Within DFT (PBEsol), a neutral platinum-site vacancy (site 2 of 3) in Ge4 Ir1 Pt3 (Pm) (calculated in a cell of 32 atoms) is found to have an average DOS within approximately ±0.4 eV of the Fermi level of 0.283 states/eV per atom.